{"formula": "tetragonal ordered Mg0.4Zn0.6Se0.2S0.8", "sg": "I-4m2", "xc": "TASK", "theoretical min. direct gap minus E_g (TASK mGGA) [eV]": 0.00}
{"formula": "triclinic Y2Ge2O7", "sg": "P-1", "xc": "r2SCAN meta-GGA", "magnetic moment [μB/atom]": 0.00}